First-principles data

LAK on r²SCAN geometries predicts that a Ga atom (bonded to 5 O at 1.83 to 2.06 Å) in amorphous InGaZnO4 (quenched, defect-free, sample ID 3) (remark: such values missed their lab check; a learned potential made the glass) has a ⁷¹Ga quadrupolar coupling constant C_Q of -21.4 MHz.

r²SCAN+rVV10 gives wurtzite AlN containing 25 at.% dysprosium relative to total cations (0 GPa, Al36Dy12N48 quasirandom supercell, single configuration, one polar domain) (remark: not checked against measurements) a piezoelectric coefficient e33 of 1.82 C/m2, a piezoelectric coefficient e31 of -0.73 C/m2, a piezoelectric coefficient e15 of -0.40 C/m2 and an effective e31 of a clamped film of -1.54 C/m2.

r²SCAN+rVV10 gives an m-HfO2 (001) slab in vacuum (P21/c, 6 cation layers) (with 1 adsorbed H2O per face in a 26 Å² surface unit cell) (remark: not checked against measurements) a σ_surf along the 5.09 Å cell vector (tension-positive convention) of 0.44 N/m, a surface stress f⊥ (perpendicular to the 5.09 Å cell edge, positive for tension) of 1.52 N/m and an absolute off-diagonal component of the surface stress tensor, with one axis along the 5.09 Å cell edge of 0.75 N/m.

PBE0-D3(BJ)//ωB97X-D3(BJ) predicts that the gas-phase ion-pair formation e⁻ + SiH2Me → SiHMe⁺ + H⁻ + e⁻ (remark: not checked against measurements) has a thermodynamic threshold energy at 0 K of 10.54 eV.

r²SCAN + Boltzmann transport predicts that hcp Ca [#194] has a ρph along the a axis at 295 K of 8.72 μΩ·cm, a ρph along the c axis at 295 K of 6.94 μΩ·cm and a directionally averaged electron-phonon resistivity at 295 K of 8.03 μΩ·cm.

HSE06 on r²SCAN geometries gives an O atom (bonded to 3 Ga; 3.81 Å from the defect) at an O vacancy (charge +2; the missing O was bonded to 1 Ga and 2 Zn; nearest metals Zn at 2.4 Å, Zn at 2.6 Å, Ga at 2.8 Å, Ga at 3.4 Å and Ga at 3.4 Å) in amorphous indium gallium zinc oxide with an atomic ratio of In:Ga:Zn = 1:3:2 (remark: such values missed their lab check; a learned potential made the glass) a ¹⁷O C_Q of 5.84 MHz.

ωB97M-V without VV10//ωB97X-D3(BJ) predicts that gaseous ReCl4 (name: rhenium tetrachloride) has a dipole moment of 0.00 D.

ωB97M-V//ωB97X-D3(BJ) gives bond cleavage in gaseous SiH3Br⁻ yielding SiH3⁻ and a neutral Br atom (remark: not checked against measurements; the ion is at best metastable) an E_diss at 0 K of 2.42 eV.

BEEF-vdW on rev-vdW-DF2 geometries gives an ordered monolayer of the phosphonic acid C11H25O3P (R-PO(OH)2 → RPO3H* + ½ H2, R = undecyl) on clean TiN(100) surface (remark: not checked against measurements; a small difference, which magnifies errors) an incremental reaction energy per added molecule (3.20 → 3.74 nm⁻², negative if exothermic) of -3.0 eV and an incremental reaction energy per added molecule (3.74 → 4.48 nm⁻², negative if exothermic) of -3.5 eV.

ωB97M-V//ωB97X-D3(BJ) predicts that the gas-phase dissociation SiF3(OSiMe3)⁺ → SiF3 + OSiMe3⁺ (rearranged) (remark: not checked against measurements) has an E_diss at 0 K of 2.49 eV.

PBEsol + a Boltzmann size-effect model gives the Mg-Al compound MgAl2 [#141] (orientation-averaged, single crystal, diffuse surface scattering (p = 0)) (remark: not checked against measurements; its bulk resistivity comes from a calculation that missed its lab check) a resistivity of a 5 nm wide square wire at 295 K of 20.4 μΩ·cm, a resistivity of a 10 nm wide square wire at 295 K of 13.0 μΩ·cm, a resistivity of a 20 nm wide square wire at 295 K of 9.23 μΩ·cm and a resistivity of a 50 nm wide square wire at 295 K of 7.01 μΩ·cm.

scalar-relativistic LDA predicts that an isolated pair of neutral B and In atoms (lowest electronic state found, head-on collision, by centre-of-mass energy) (remark: not checked against measurements) has a r_min at 1000 eV of 0.3946 Å and a r_min at 3000 eV of 0.2507 Å.